When LaSiGeNbO8 in I-4m2 is calculated with LDA, the transverse speed of sound in a polycrystal is 3.707 km/s and the elastic Debye temperature is 542.8 K.
When CdScInSe<sub>4</sub> in P222 is calculated with MACE-MPA-0 (machine-learned potential), the transverse speed of sound in a polycrystal is 1.553 km/s and the elastic Debye temperature is 164.8 K.
We ran PET-OMAD-S (machine-learned potential) on Ta<sub>2</sub>NbN<sub>3</sub> in R32 and found that its transverse speed of sound in a polycrystal is 3.906 km/s and its elastic Debye temperature is 586.0 K.
When Pd4Se3O in I-42m is calculated with MACE-MPA-0 (machine-learned potential), the transverse speed of sound in a polycrystal is 1.387 km/s and the elastic Debye temperature is 175.3 K.
When Co<sub>2</sub>IrAl<sub>3</sub> in P-3m1 is calculated with MACE-MPA-0 (machine-learned potential), the transverse speed of sound in a polycrystal is 3.500 km/s and the elastic Debye temperature is 501.1 K.
When TaNb<sub>2</sub>Co<sub>8</sub>Al in Cm is calculated with MACE-MPA-0 (machine-learned potential), the transverse speed of sound in a polycrystal is 2.949 km/s and the elastic Debye temperature is 425.4 K.
We ran MACE-MPA-0 (machine-learned potential) on BaSrAl7Ga in Cm and found that its transverse speed of sound in a polycrystal is 2.861 km/s and its elastic Debye temperature is 334.7 K.
When In<sub>2</sub>AlGaP<sub>2</sub>As<sub>2</sub> in Fmm2 is calculated with PET-OMAD-S+D3(BJ) (machine-learned potential), the transverse speed of sound in a polycrystal is 2.566 km/s and the elastic Debye temperature is 298.9 K.
We ran r²SCAN+D4 on Na<sub>2</sub>AgIn<sub>3</sub>S<sub>6</sub> in C2/m and found that its transverse speed of sound in a polycrystal is 2.644 km/s and its elastic Debye temperature is 321.4 K.
When FeCo<sub>4</sub> in I4/mmm is calculated with PBE, the transverse speed of sound in a polycrystal is 3.120 km/s and the elastic Debye temperature is 466.4 K.
When In<sub>2</sub>Al<sub>2</sub>SeS<sub>5</sub> in C2 is calculated with PET-MAD-S 1.6 (machine-learned potential), the transverse speed of sound in a polycrystal is 2.868 km/s and the elastic Debye temperature is 350.8 K.
When Sc<sub>4</sub>AlInN<sub>6</sub> in C2/m is calculated with PBE, the transverse speed of sound in a polycrystal is 5.060 km/s and the elastic Debye temperature is 744.5 K.
When YLuTaNbO<sub>8</sub> in P2 is calculated with MACE-MPA-0 (machine-learned potential), the transverse speed of sound in a polycrystal is 2.788 km/s and the elastic Debye temperature is 400.4 K.
When Ca<sub>4</sub>SnPbO<sub>8</sub> in P2/m is calculated with PBE, the transverse speed of sound in a polycrystal is 3.280 km/s and the elastic Debye temperature is 453.2 K.
We ran PET-MAD-S 1.6 (machine-learned potential) on SnPb2SiGe4 in Amm2 and found that its transverse speed of sound in a polycrystal is 1.977 km/s and its elastic Debye temperature is 215.3 K.
We ran PET-OMat-S (machine-learned potential) on LaPdPt<sub>4</sub> in Cmmm and found that its transverse speed of sound in a polycrystal is 2.108 km/s and its elastic Debye temperature is 263.7 K.
We ran SevenNet-0+D3(BJ) (machine-learned potential) on LaGd3Pt4Bi4 in P-43m and found that its transverse speed of sound in a polycrystal is 1.461 km/s and its elastic Debye temperature is 166.5 K.
We ran PBE on Sc2CN in P4/mmm and found that its transverse speed of sound in a polycrystal is 5.289 km/s and its elastic Debye temperature is 759.5 K.
When ordered Ga<sub>0.8</sub>Al<sub>0.2</sub>Sb in Imm2 is calculated with LDA, the transverse speed of sound in a polycrystal is 2.504 km/s and the elastic Debye temperature is 272.7 K.
When FeRu2Co3Ni6 in Cm is calculated with MACE-MPA-0 (machine-learned potential), the transverse speed of sound in a polycrystal is 3.242 km/s and the elastic Debye temperature is 475.4 K.
We ran PET-MAD-S 1.6 (machine-learned potential) on Ta<sub>6</sub>C<sub>2</sub>N in P312 and found that its transverse speed of sound in a polycrystal is 2.927 km/s and its elastic Debye temperature is 406.9 K.
When ordered CdAs<sub>0.5</sub>P<sub>1.5</sub> in C2 is calculated with PBEsol, the transverse speed of sound in a polycrystal is 2.313 km/s and the elastic Debye temperature is 272.5 K.
We ran PBEsol on NaLiGa<sub>2</sub>Te<sub>4</sub> in I-4 and found that its transverse speed of sound in a polycrystal is 1.316 km/s and its elastic Debye temperature is 139.5 K.
When Li<sub>4</sub>Ga<sub>4</sub>Si<sub>3</sub>Ge in P-43m is calculated with PET-OMat-S (machine-learned potential), the transverse speed of sound in a polycrystal is 3.459 km/s and the elastic Debye temperature is 441.5 K.
We ran PET-MAD-S 1.6 (machine-learned potential) on Mg<sub>2</sub>Cd<sub>2</sub>ZnHgTe<sub>6</sub> in C2 and found that its transverse speed of sound in a polycrystal is 1.646 km/s and its elastic Debye temperature is 170.4 K.
When MnCdV<sub>2</sub>O<sub>7</sub> in C2 is calculated with PET-OMat-S (machine-learned potential) (remark: not the ground state), the transverse speed of sound in a polycrystal is 2.505 km/s and the elastic Debye temperature is 347.0 K.
When In<sub>2</sub>Ga<sub>4</sub>P<sub>3</sub>As<sub>3</sub> in P1 is calculated with PBEsol, the transverse speed of sound in a polycrystal is 2.847 km/s and the elastic Debye temperature is 331.3 K.
When La2ThIr3Cd3 in Amm2 is calculated with PET-OMat-S (machine-learned potential), the transverse speed of sound in a polycrystal is 1.633 km/s and the elastic Debye temperature is 191.7 K.
We ran MACE-MPA-0 (machine-learned potential) on Re3MoSb2S4 in Pm and found that its transverse speed of sound in a polycrystal is 2.200 km/s and its elastic Debye temperature is 273.6 K.
When ZnCd<sub>3</sub>TeSe<sub>2</sub>S in Cm is calculated with Stillinger-Weber (force field), the transverse speed of sound in a polycrystal is 2.345 km/s and the elastic Debye temperature is 258.8 K.
When ordered Si<sub>0.375</sub>Ge<sub>0.625</sub> in P-43m is calculated with r²SCAN, the transverse speed of sound in a polycrystal is 3.792 km/s and the elastic Debye temperature is 446.9 K.
When Na6I5Cl in C2/m is calculated with SevenNet-0 (machine-learned potential), the transverse speed of sound in a polycrystal is 1.455 km/s and the elastic Debye temperature is 151.5 K.